DFT results

When ZnO (hexagonal, P63mc) with 2.78% Ce occupancy on the Zn site (1.2×10²¹ cm⁻³) (periodic neutral dopants, r2SCAN lattice of the undoped material, dopant site symmetry m, SOC not included) is calculated with TASK on r2SCAN geometries (remark: not checked against measurements; another form is close in energy, and other methods may prefer it), the mean energy of the second-lowest majority-spin Ce f level in the conduction band (above the valence band edge) is 4.13 eV, the bottom of the second-lowest majority-spin Ce f level in the conduction band (above the valence band edge) is 3.64 eV, the top of the second-lowest majority-spin Ce f level in the conduction band (above the valence band edge) is 4.61 eV, the filling of the second-lowest majority-spin Ce f level in the conduction band is 0.0 % and the share on Ce of the second-lowest majority-spin Ce f level in the conduction band is 88 %.
We ran LAK on r2SCAN geometries on In2O3:Ce (Ia-3, [Ce] = 9.5×10²⁰ cm⁻³, 3.12% of In sites) (uncharged dopants in a regular array, each next to 6 oxygen atoms, r2SCAN lattice as before doping, point symmetry 2 at the dopant, SOC ignored) (remark: not checked against measurements; another form is close in energy, and other methods may prefer it; dopant states pin the Fermi level, so the carrier count is an estimate) and found that its mean energy of the second-lowest majority-spin Ce f level in the conduction band (above the valence band edge) is 4.15 eV, its bottom of the second-lowest majority-spin Ce f level in the conduction band (above the valence band edge) is 3.72 eV, its top of the second-lowest majority-spin Ce f level in the conduction band (above the valence band edge) is 4.55 eV, its filling of the second-lowest majority-spin Ce f level in the conduction band is 0.0 % and its share on Ce of the second-lowest majority-spin Ce f level in the conduction band is 86 %.
We ran LAK on r2SCAN geometries on α-Ga2O3 (R-3c) containing 2.6×10²¹ cm⁻³ substitutional Ce on Ga sites (6.25% site fraction) (neutral dopants in a periodic supercell, undoped r2SCAN lattice parameters, without SOC) (remark: not checked against measurements; dopant states pin the Fermi level, so the carrier count is an estimate) and found that its mean energy of the second-lowest majority-spin Ce f level in the conduction band (above the valence band edge) is 5.79 eV, its bottom of the second-lowest majority-spin Ce f level in the conduction band (above the valence band edge) is 5.52 eV, its top of the second-lowest majority-spin Ce f level in the conduction band (above the valence band edge) is 6.04 eV, its filling of the second-lowest majority-spin Ce f level in the conduction band is 0.0 % and its share on Ce of the second-lowest majority-spin Ce f level in the conduction band is 91 %.